First-principles data

* short-circuited W(110)/Hf0.5Zr0.5O2(001)/W(110) capacitor with a polar Pca2_1 film, 8 cation planes thick, ordered alloy, bcc W strained to fit the film, abrupt single-domain model, polarization counted from cubic fluorite, polarized from bottom to top, with one added O atom between cation planes 7 and 8 from the bottom, one per 79 Å², neutral cell: LDA on r2SCAN+rVV10 geometries (remark: not checked against measurements) formation energy of the added O, relative to O2 at 0 K, uncorrected -2.87 eV
* short-circuited Mo(110)/Hf0.5Zr0.5O2(001)/Mo(110) capacitor with a polar Pca2_1 film, 8 cation planes thick, ordered alloy, bcc Mo strained to fit the film, abrupt single-domain model, polarization counted from cubic fluorite, polarized from bottom to top, with one added O atom between cation planes 6 and 7 from the bottom, one per 79 Å², neutral cell: LDA on r2SCAN+rVV10 geometries (remark: not checked against measurements; includes a change in the film far from the defect) formation energy of the added O, relative to O2 at 0 K, uncorrected -2.24 eV